hybrid DFT (HSE06) run on Au2Pd3Zr (space group Cmmm) finished: density of states within about 0.2 eV of the Fermi energy = 0.278 states/eV per atom
optB88-vdW run on CaN4Sr (space group C2), -1% [010] uniaxial strain finished: density of states within about 0.2 eV of the Fermi energy = 0.449 states/eV per atom
DFT (LDA) run on Ni2Cu2Al (space group I4/mmm), -1% biaxial strain in the (001) plane finished: density of states within about 0.2 eV of the Fermi energy = 0.419 states/eV per atom
DFT (r2SCAN) run on B19′ NiTi, -1% [100] uniaxial strain finished: density of states within about 0.2 eV of the Fermi energy = 0.489 states/eV per atom, avg. Fermi velocity vF = 2.670 10⁵ m/s, strain energy = 0.586 meV/atom, uniaxial stress σ (positive in tension) = -1.456 GPa
DFT (r2SCAN) run on C2GePb5 (space group Pmm2) (remark: doubtful) finished: density of states within about 0.2 eV of the Fermi energy = 0.316 states/eV per atom
DFT (LDA) run on VGeO4 (space group I-4), -3% uniaxial strain along [001] finished: density of states within about 0.2 eV of the Fermi energy = 0.566 states/eV per atom, spin polarisation of the electronic states near the Fermi level = 99.65 %, highest spin moment of any atom = 0.874 μB
LDA (VWN) run on Al6TiZr (space group P-6m2) finished: density of states within about 0.2 eV of the Fermi energy = 0.621 states/eV per atom
DFT (r2SCAN) run on AlAu4Ca2GaMg2 (space group C222), biaxial ε∥ = -1.5%, (010) plane (remark: doubtful) finished: density of states within about 0.2 eV of the Fermi energy = 0.394 states/eV per atom
DFT (PBEsol) run on Ti4AlO2S (space group P-6m2) finished: density of states within about 0.2 eV of the Fermi energy = 0.692 states/eV per atom, shear modulus (VRH average) = 99.01 GPa, Hill-averaged Young's modulus = 249.9 GPa, C11 = 275.0 GPa, C12 = 97.36 GPa, C13 = 134.5 GPa
PBEsol+SOC run on IrRuS6Sr (space group P312) finished: density of states within about 0.2 eV of the Fermi energy = 0.553 states/eV per atom
optB88-vdW run on Ti4AuZn (space group P4/mmm) finished: density of states within about 0.2 eV of the Fermi energy = 0.749 states/eV per atom
r2SCAN+rVV10 run on Hf2SSe2Te (space group P3m1) finished: density of states within about 0.2 eV of the Fermi energy = 0.130 states/eV per atom
optB88-vdW run on MoNb2Zr (space group P4/mmm) finished: density of states within about 0.2 eV of the Fermi energy = 1.138 states/eV per atom, avg. Fermi velocity vF = 4.477 10⁵ m/s
hybrid DFT (HSE06) run on MoSi4TiV2 (space group Pmm2) (remark: doubtful: it relaxed to a cell whose proportions differ from the given one's by over 8%) finished: density of states within about 0.2 eV of the Fermi energy = 0.335 states/eV per atom
DFT (r2SCAN) run on ScIrCoGa (space group F-43m) finished: density of states within about 0.2 eV of the Fermi energy = 0.225 states/eV per atom, avg. Fermi velocity vF = 3.150 10⁵ m/s, directionally averaged bare plasma frequency = 2.251 eV, ρ0λ averaged over transport directions = 50.35 10⁻¹⁶ Ω m²
vdW-DF-cx run on Mg2N2Ni (space group C2/m) finished: density of states within about 0.2 eV of the Fermi energy = 0.215 states/eV per atom
hybrid DFT (HSE06) run on SnTaV2 (space group Cmcm), biaxial ε∥ = -0.75%, (001) plane finished: density of states within about 0.2 eV of the Fermi energy = 0.528 states/eV per atom, strain energy = 2.116 meV/atom, mean in-plane stress σ∥ (positive = tensile) = -2.422 GPa
LDA (VWN) run on AgZn2GaO4 (space group I-42m) finished: density of states within about 0.2 eV of the Fermi energy = 0.188 states/eV per atom
DFT (PBEsol) run on PdV4 (space group I4/mmm) finished: density of states within about 0.2 eV of the Fermi energy = 1.230 states/eV per atom, shear modulus (VRH average) = 22.67 GPa, Hill-averaged Young's modulus = 65.59 GPa, C11 = 263.6 GPa, C12 = 185.9 GPa, C13 = 168.2 GPa
DFT (PBEsol) run on AuSn2 (space group Fm-3m) finished: density of states within about 0.2 eV of the Fermi energy = 0.542 states/eV per atom
HISS run on CoCuNiSn2 (space group P3m1), biaxial ε∥ = -2%, (11-20) plane finished: density of states within about 0.2 eV of the Fermi energy = 0.338 states/eV per atom, strain energy = 9.934 meV/atom, mean in-plane stress σ∥ (positive = tensile) = -5.476 GPa
r2SCAN+SOC run on Cu2ZnZr (space group Fm-3m) finished: density of states within about 0.2 eV of the Fermi energy = 0.324 states/eV per atom, avg. Fermi velocity vF = 5.879 10⁵ m/s
DFT (r2SCAN) run on CuGa2Rh4Y (space group P4/mmm) finished: density of states within about 0.2 eV of the Fermi energy = 0.437 states/eV per atom
DFT (PBEsol) run on CaAs2 (space group Cmcm) (remark: doubtful) finished: density of states within about 0.2 eV of the Fermi energy = 0.214 states/eV per atom